Simulation summary

compound	system	theory	remark	result
β-Si₃N₄(0001) surface with 6.0 NH₂ groups and 6.0 NH groups per nm²	etch step (*N)2(*NH)Sn(NH2) + HF(g) + H2O(g) → (*N)2(*NH)SnF + H2O(g) + NH3(g) (HF replacing NH2, with H2O as the proton's relay; Sn in place of the reacting Si atom), 1.50 nm² surface cell	rev-vdW-DF2//r2SCAN+rVV10	r2SCAN+rVV10 missed its lab check on barriers	activation barrier (from an intermediate) 0.33 eV; transition-state energy (relative to the separated reactants) -1.06 eV; reverse barrier (from an intermediate) 0.48 eV; overall barrier (largest rise from any state to a later one, desorption included) 0.91 eV
single-silanol-terminated (101) surface of α-cristobalite SiO₂ with a hydroxyl density of 4.9 nm⁻²	etch step (*O)3Si(OCH3) + HF(g) + H2O(g) → (*O)2SiF(OCH3) + *OH + H2O(g) (HF breaking the Si-O back bond, with H2O as the proton's relay), 1.63 nm² surface cell	r2SCAN+rVV10	this method missed its lab check on barriers	activation barrier (from the adsorbed state) 1.07 eV; transition-state energy (relative to the separated reactants) -0.35 eV
boron-doped amorphous silica (4 B per 15 Si, Si₃₀B₈O₇₂ supercell)	reaction B-O + NH3 → B-NH2 + H-O of one molecule with one B-O bond, for the bond with the lowest-energy transition state found	r2SCAN+rVV10	barely checked against measurements; the glass is a bond-switching model; probably about 0.2 eV too low, to judge by coupled cluster on molecules	activation barrier (from the molecule's lowest state beside the bond) 1.35 eV
Cu2O(100) with 5.6 bridging OH per nm² (a model of copper's native oxide)	reaction Mo(NMe2)4 → Mo(NMe2)3* + NMe2* (with further changes of bonds; Mo(NMe2)4 = tetrakis(dimethylamido)molybdenum), 1.43 nm² cell	r2SCAN+rVV10	this method missed its lab check on barriers; a lower path may exist; its electronic state is in doubt	activation barrier (from the adsorbed state) 0.70 eV; transition-state energy (relative to the separated reactants) -0.41 eV
clean Si(001)-2×1	reaction PH2C(CH3)3(g) → PHC(CH3)3* + H* (dissociative adsorption) at neighbouring atoms of two dimers in one row (bare Si and bare Si), 2.36 nm² cell	HSE06-D3(BJ)//r2SCAN+rVV10	r2SCAN+rVV10 missed its lab check on barriers; the path was followed in a higher electronic state	activation barrier (from the adsorbed state) 0.68 eV; transition-state energy (relative to the separated reactants) -1.34 eV; reverse barrier 1.05 eV
hydroxylated m-ZrO₂(1̄11) surface (4.5 bridging OH/nm²)	reaction C6H11O* + H2O → C6H12O + OH* at a full inhibitor layer of 3-hexyne (bound by hexyne + H* → C6H11*; 3.0 per nm²), 1.33 nm² supercell	HSE06-D3(BJ)//r2SCAN+rVV10	r2SCAN+rVV10 missed its lab check on layers' densities and losses; the top comes before the co-reactant splits	activation barrier (from the adsorbed state) 1.59 eV; transition-state energy (relative to the separated reactants) 0.40 eV
Re(0001) with 3.8×10¹⁴ F/cm² on its terrace	etch step *ReF + *F → ReF2(g) (the Re is an adatom, and takes F from the terrace), 1.05 nm² surface cell	rev-vdW-DF2//r2SCAN+rVV10	not checked against measurements	activation barrier 0.51 eV; reverse barrier (from the adsorbed products) 0.81 eV
Mo (110), bare	reaction CHO2* → H* + CO2 at a full inhibitor layer of HCOOH (bound by HCOOH → CHO2* + ½ H2; 7.2 per nm²), 1.54 nm² supercell	rev-vdW-DF2//r2SCAN+rVV10	r2SCAN+rVV10 missed its lab check on layers' densities and losses; a higher saddle may lie on the way	activation barrier 1.48 eV
H-covered Si(001)-2×1, with one Ge atom just under the site	reaction Ge2H6(g) + H* → GeH3* + GeH4(g) (exchange with a surface group; the molecule's Ge atom gives one of its own H atoms to the leaving group, and takes the surface's) at a surface Si atom, 2.36 nm² cell	ωB97M-V//r2SCAN+rVV10 with a CCSD(T) cluster correction	not checked against measurements; the saddle covers only part of the step	activation barrier (from the adsorbed state) 1.79 eV; transition-state energy (relative to the separated reactants) 1.31 eV; reverse barrier (from the adsorbed products) 1.66 eV; overall barrier (largest rise from any state to a later one, desorption included) 1.79 eV
otherwise hydrogen-terminated 4H-SiC(0001) surface with steps one bilayer high	reaction PH3(g) → PH2* + H* (dissociative adsorption; PH2 goes to the Si atom and H to the C atom) at an atom of a step's edge and the lower terrace's nearest (bare C and bare Si), 2.62 nm² surface cell	HSE06-D3(BJ)//r2SCAN+rVV10	r2SCAN+rVV10 missed its lab check on barriers	activation barrier (from the adsorbed state) 0.10 eV; transition-state energy (relative to the separated reactants) -1.72 eV; reverse barrier 2.24 eV
amorphous MoO3 with 4.1 OH per nm² (a model of molybdenum's native oxide)	reaction C3H9OSi* + H* → C3H10OSi at a full inhibitor layer of (dimethylamino)trimethylsilane (bound by SiMe3(NMe2) + H* → SiC3H9* + C2H7N; 2.7 per nm²), 1.46 nm² cell	rev-vdW-DF2//r2SCAN+rVV10	r2SCAN+rVV10 missed its lab check on layers' densities and losses; an approximate top, which may be no true saddle; one patch of a glass that a learned potential made	activation barrier 0.99 eV
a-TiO₂ (4.1 OH/nm²)	reaction C6H6N* + H2O → aniline + OH* at a full inhibitor layer of aniline (bound by aniline + OH* → C6H6N* + H2O; 2.7 per nm²), 1.46 nm² supercell	rev-vdW-DF2//r2SCAN+rVV10	r2SCAN+rVV10 missed its lab check on layers' densities and losses; a lower path may exist; one patch of a glass that a learned potential made	activation barrier (from the adsorbed state) 0.49 eV; transition-state energy (relative to the separated reactants) -0.08 eV
otherwise clean Ge(001)-2×1 under −3.0% in-plane strain	reaction H* + H* → H2(g) (recombinative desorption) at neighbouring atoms of two dimers in one row (Ge-H and Ge-H), 2.41 nm² surface cell	r2SCAN+rVV10	this method missed its lab check on barriers; a state with two lone dangling bonds may have a lower, spin-polarized form	activation barrier 1.82 eV; reverse barrier (from the adsorbed products) 0.78 eV
clean GaAs(110)	reaction Zn(CH3)2(g) → ZnCH3* + CH3* (dissociative adsorption; ZnCH3 goes to the As atom and CH3 to the Ga atom) at two bonded surface atoms (bare Ga and bare As), 1.35 nm² cell	rev-vdW-DF2//r2SCAN+rVV10	r2SCAN+rVV10 missed its lab check on barriers; a barrierless path may exist; a lower path may exist	activation barrier (from the adsorbed state) 0.06 eV; transition-state energy (relative to the separated reactants) -0.23 eV; reverse barrier 0.85 eV; overall barrier (largest rise from any state to a later one) 0.06 eV
amorphous phase of AlN	reaction Al-N + H2 → Al-H + H-N of one molecule with one Al-N bond, for the bond with the lowest-energy transition state found	PBE0-D3(BJ) on r2SCAN+rVV10 geometries	barely checked against measurements; a learned potential made the glass; probably about 0.2 eV too low, to judge by coupled cluster on molecules; the search is unsure in glasses with a metal; the molecule may have easier ways to react	activation barrier (from the molecule's lowest state beside the bond) 0.34 eV
amorphous phase of MgSiO₃	reaction Si-O + H2O → Si-OH + H-O of one molecule with one Si-O bond, for the bond with the lowest-energy transition state found	rev-vdW-DF2 on r2SCAN+rVV10 geometries	barely checked against measurements; a learned potential made the glass; probably about 0.2 eV too low, to judge by coupled cluster on molecules; the search is unsure in glasses with a metal; the attacked bond doesn't fully break; includes the molecule's move from another atom, where it may react more easily	activation barrier (from the molecule's lowest state beside the bond) 0.50 eV
amorphous phase of HfO₂	reaction Hf-O + CH3OH → Hf-OCH3 + H-O of one molecule with one Hf-O bond, one typical site: 2.17 Å bond, attacked Hf with 7 O neighbors, leaving O with 4 Hf neighbors, angles to the bond 101°, 106° and 130°	rev-vdW-DF2 on r2SCAN+rVV10 geometries	barely checked against measurements; a learned potential made the glass; other bonds change too; probably about 0.2 eV too low, to judge by coupled cluster on molecules; the search is unsure in glasses with a metal; the attacked bond doesn't fully break; a higher saddle may lie on the way	activation barrier (from the molecule's lowest state beside the bond) 0.95 eV
W (110), bare	reaction [C2H3O2]* + Hf(MeCp)2Me(OMe) → Me* + [C2H3O2]Hf(MeCp)2(OMe)* (Hf(MeCp)2Me(OMe) = methoxo(methyl)bis(methylcyclopentadienyl)hafnium) at a full inhibitor layer of acetic acid (bound by AcOH → C2H3O2* + ½ H2; 7.4 per nm²), 1.48 nm² supercell	optB88-vdW//r2SCAN+rVV10	not checked against measurements; from a constrained structure, not a true saddle; its electronic state is in doubt	activation barrier (from the adsorbed state) 6.93 eV
bare TiN(100)	reaction Hf(NEtMe)4 → Hf(NEtMe)3* + NEtMe* (Hf(NEtMe)4 = tetrakis(ethylmethylamido)hafnium), 1.16 nm² cell	rev-vdW-DF2//r2SCAN+rVV10	r2SCAN+rVV10 missed its lab check on barriers; crowded by its periodic images	activation barrier (from the adsorbed state) 1.38 eV; transition-state energy (relative to the separated reactants) -0.95 eV
bare Ru(0001) facet	reaction NMe2* + H* → HNMe2 (ligand's removal by adsorbed hydrogen; following HNMe2 → NMe2* + H*), 1.01 nm² surface cell	RPBE//r2SCAN+rVV10	not checked against measurements	activation barrier 1.17 eV; reverse barrier (from the adsorbed products) 1.22 eV; overall barrier (largest rise from any state to a later one, desorption included) 1.17 eV
clean Si(001)-(2×1) under −3.0% biaxial strain	reaction Sn (second layer) + Si (top layer) → Sn (top layer) + Si (second layer) (direct exchange between the top two layers; the two bonded atoms swap places directly, with no adatom or vacancy to help), 2.22 nm² surface cell	r2SCAN+rVV10	not checked against measurements	activation barrier 0.93 eV; reverse barrier 1.76 eV
clean Si(001)-2×1	reaction As (second layer) + Si (top layer) → As (top layer) + Si (second layer) (direct exchange between the top two layers; the two bonded atoms swap places directly, with no adatom or vacancy to help), 2.36 nm² cell	rev-vdW-DF2//r2SCAN+rVV10	not checked against measurements; a bare dimer is flat rather than buckled in some state	activation barrier 1.07 eV; reverse barrier 1.91 eV
hydroxylated α-Al2O3(0001), with 15.3 bridging OH per nm²	reaction O-H* + O-SiCl3* → (O)2SiCl2* + HCl (later ligand exchange; following O-H* + SiCl4 → O-SiCl3* + HCl; the grafted Si is bonded to one O of the surface), 1.37 nm² cell	ωB97M-V//r2SCAN+rVV10	r2SCAN+rVV10 missed its lab check on barriers	activation barrier 0.76 eV; reverse barrier (from the adsorbed products) 0.33 eV; overall barrier (largest rise from any state to a later one, desorption included) 0.88 eV
otherwise H-covered Si0.75Ge0.25(001)-2×1, strained to the lattice of Si (−1.0%)	reaction Si2H6(g) → SiH3* + SiH3* (dissociative adsorption) at the two atoms of one dimer (bare Si and bare Si), 2.36 nm² cell	r2SCAN+rVV10	this method missed its lab check on barriers; one random arrangement of the alloy	activation barrier (from the adsorbed state) 0.55 eV; transition-state energy (relative to the separated reactants) 0.09 eV; reverse barrier 2.75 eV; overall barrier (largest rise from any state to a later one) 0.55 eV